DFT results

According to PBEsol, Ag3AuGeSb3 [P4/mmm] (remark: doubtful: the cell and its end members may not have kept one structure) has an energy of mixing from Au4GeSb3 and Ag4GeSb3 in the Pm-3m structure of 2.750 meV/atom.